DFT results

A surface O atom (bonded to Si, and to Hf of the adsorbate; 0.3 Å below the adsorbate-free surface's top heavy atom) beside the adsorbed product of the step O-H* + HfBr4 → O-HfBr3* + HBr on (101) surface of α-cristobalite SiO<sub>2</sub> with a single-silanol density of 4.9 nm⁻² (coverage 0.61 per nm²) was studied in PBEsol ΔSCF on r2SCAN+rVV10 geometries (remark: its lab check passed, but had no case like this; the product may have lower forms), where its BE(O 1s) relative to E<sub>vac</sub> of the surface prior to adsorption (single-line experimental calibration) equals 537.24 eV and its E<sub>B</sub>(O 1s) − E<sub>B</sub>(substrate O 1s) equals -0.70 eV.
Within PBEsol ΔSCF on r2SCAN+rVV10 geometries, a surface O atom (bonded to Mo of the adsorbate; accepting an H bond from O; 1.4 Å above the adsorbate-free surface's top heavy atom) beside the adsorbed product of the step O-H* + MoF6 → O-MoF5* + HF on hydroxylated monoclinic HfO<sub>2</sub>(-111) surface (2.3 terminal OH/nm², 2.3 bridging OH/nm²) (coverage 0.76 per nm²) (remark: its lab check passed, but had no case like this; the product may have lower forms; less sure, as electrons probably drifted into a level that the hole pulls down) is found to have a BE(O 1s) relative to E<sub>vac</sub> of the surface prior to adsorption (single-line experimental calibration) of 536.85 eV and an E<sub>B</sub>(O 1s) − E<sub>B</sub>(substrate O 1s) of 1.50 eV.
A surface O atom (bonded to Al, and to Si of the adsorbate; accepting an H bond from O; 0.3 Å above the adsorbate-free surface's top heavy atom) beside the adsorbed product of the step O-H* + SiCl4 → O-SiCl3* + HCl on hydroxylated α-Al<sub>2</sub>O<sub>3</sub>(0001) (15.3 bridging OH/nm²) (coverage 0.73 per nm²) was studied in PBEsol ΔSCF on r2SCAN+rVV10 geometries (remark: its lab check passed, but had no case like this; the product may have lower forms), where its BE(O 1s) relative to E<sub>vac</sub> of the surface prior to adsorption (single-line experimental calibration) equals 535.58 eV and its E<sub>B</sub>(O 1s) − E<sub>B</sub>(substrate O 1s) equals 1.24 eV.